## La2GaSb4 [P-4m2, No. 115]
r²SCAN+rVV10 results
enthalpy of formation: -0.91 eV per atom